compound, symmetry, functional, average volume per atom [Å3/atom]
MgCd2S2Se, Cm, hybrid DFT (HSE06), 25.7